DFT results

Q: What does r²SCAN+rVV10 give for AlN (wurtzite, overall cation-site occupancy: Mg 25%, Zr 25%, dopants only in every other basal plane) (unstrained Al$_{24}$Mg$_{12}$Zr$_{12}$N$_{48}$ supercell)?
A: The mean Born effective charge of N (perpendicular to c) is -2.77 e and the mean Born effective charge of N (along c) is -2.89 e.